First-principles data

Ru(0001)-(2×2) with 0.25 ML of O in hcp sites, Br atom (bonded to Hf) of intact adsorbed HfBr4, coverage 0.99 × 10¹⁴ cm⁻² by PBEsol ΔSCF on r²SCAN+rVV10 geometries (remark: its lab check passed, but had no case like this; partly dissociated, with a bond stretched by over 18%; a bond of the surface opens) -> bromine 3d5/2 electron binding energy below the Fermi level after calibration against a single experimental peak 68.82 eV
F-terminated amorphous Al2O3 (7.2 F nm⁻²), Br atom (bonded to H, and to Al of the surface; donating an H bond to F) of intact adsorbed HBr, coverage 0.90 × 10¹⁴ cm⁻² by r²SCAN ΔSCF on r²SCAN+rVV10 geometries (remark: its lab check passed, but had no case like this; one small patch, and a learned potential made the glass; the surface is metastable, as it has a lower form; a bond of the surface opens) -> Br 3d5/2 binding energy (referenced to the vacuum level of the adsorbate-free surface, calibrated to one measured line) 77.06 eV
clean (110) surface of RuAl, Br atom (in BrSi; bonded to Si) of reacted SiBr4 (split into BrSi (on Ru), 2 × Br (on Al and Ru) and Br (on Ru)), coverage 1.00 × 10¹⁴ cm⁻² by PBEsol ΔSCF on r²SCAN+rVV10 geometries (remark: its lab check passed, but had no case like this; other products may be lower) -> bromine 3d5/2 electron binding energy below the Fermi level after calibration against a single experimental peak 69.35 eV
bare NiSi(010), in the setting Pnma, whose b is the shortest axis, Br atom (bonded to Si of the surface) of reacted HBr (split into Br (on Si) and H (on Si)), coverage 0.89 per nm² by PBEsol ΔSCF on r²SCAN+rVV10 geometries (remark: its lab check passed, but had no case like this; the thin slab distorts; the surface is metastable, as it has a lower form; other products may be lower) -> bromine 3d5/2 electron binding energy below the Fermi level after calibration against a single experimental peak 68.84 eV
amorphous SiO2 with 4.1 OH per nm², Br atom (in Br2Hf; bonded to Hf; one of 2 alike) of the adsorbed product of the step O-H* + O-HfBr3* → (O)2HfBr2* + HBr (earlier: HfBr4 binds at O-H and loses Br as HBr), coverage 0.69 per nm² by HSE06 ΔSCF on r²SCAN+rVV10 geometries (remark: its lab check passed, but had no case like this; one small patch, and a learned potential made the glass; the surface is metastable, as it has a lower form; the product may have lower forms) -> Br 3d5/2 binding energy (referenced to the vacuum level of the adsorbate-free surface, calibrated to one measured line) 75.59 eV
bare Cu(111), Br atom (in Br3Si; bonded to Si, and to Cu of the surface; one of 2 alike) of reacted SiBr4 (split into Br3Si (on Cu) and Br (on Cu)), coverage 1.14 per nm² by r²SCAN ΔSCF on r²SCAN+rVV10 geometries (remark: its lab check passed, but had no case like this; other products may be lower) -> bromine 3d5/2 electron binding energy below the Fermi level after calibration against a single experimental peak 69.05 eV
amorphous Si3N4 with 4.3 NH2 and 4.3 NH per nm², Br atom (bonded to Si of the surface; accepting an H bond from N) of reacted HfBr4 (split into Br3Hf (on N) and Br (on Si)), coverage 0.86 per nm² by PBEsol ΔSCF on r²SCAN+rVV10 geometries (remark: its lab check passed, but had no case like this; one small patch, and a learned potential made the glass; the surface is metastable, as it has a lower form; other products may be lower) -> Br 3d5/2 binding energy (referenced to the vacuum level of the adsorbate-free surface, calibrated to one measured line) 73.41 eV
am-HfO2 with a surface OH concentration of 6.7 per nm², Br atom (bonded to Hf, and to Hf of the surface) of intact adsorbed HfBr4, coverage 0.84 × 10¹⁴ cm⁻² by PBEsol ΔSCF on r²SCAN+rVV10 geometries (remark: its lab check passed, but had no case like this; one small patch, and a learned potential made the glass) -> Br 3d5/2 binding energy (referenced to the vacuum level of the adsorbate-free surface, calibrated to one measured line) 73.31 eV